Simulation summary

Q: What does HSE03 give for Co2 Cr1 N1 Pd1 in #123?
A: The largest spin moment on one atom is 3.034 μB.

Task: estimate the rSCAN result for Cu1 N2 O8 Sr2 in #12.
Answer: largest spin moment on one atom 0.606 μB

Task: estimate the TASK result for Mg2 Mn2 S3 Se1 in #8 (under uniaxial strain of +3% in the [001] direction, other dimensions fixed).
Answer: largest spin moment on one atom 4.529 μB

Task: estimate the r2SCAN+D3(BJ) result for Hf1 S6 Sn1 V1 in #8.
Answer: largest spin moment on one atom 1.117 μB

Task: estimate the GGA-PBEsol result for Ca2 Cu1 F8 in #12.
Answer: largest spin moment on one atom 0.495 μB

Task: estimate the LDA+U result for Cl6 Cs2 Np1 in #225.
Answer: largest spin moment on one atom 3.286 μB

Q: What does HSE give for Cr1 Ga1 in #221?
A: The largest spin moment on one atom is 3.683 μB.

Q: What does HSE give for Cl4 Li2 Mn1 in #121 (120° magnetic spiral)?
A: The largest spin moment on one atom is 4.508 μB and the energy relative to the parallel start is -0.499 meV per Mn atom.

Task: estimate the HSE result for Gd3SbO7 in Cmcm.
Answer: largest spin moment on one atom 6.844 μB

Q: What does rVV10 give for C4H8CuN2O4 in #14?
A: The largest spin moment on one atom is 0.600 μB.

Q: What does GGA-PBEsol give for Cl4 O2 Pu1 Rb2 in #12 (+2.4% isotropic strain within the (001) plane)?
A: The largest spin moment on one atom is 1.627 μB, the energy relative to the unstrained cell is 2.095 meV/atom and the mean in-plane stress, positive in tension is 0.502 GPa.

Task: estimate the r2SCAN+rVV10 result for Ba2FePtN in P4/mmm (at 4 GPa) (remark: doubtful: differences from other cells or methods may come from unequal k-meshes, smearings or other settings).
Answer: largest spin moment on one atom 2.348 μB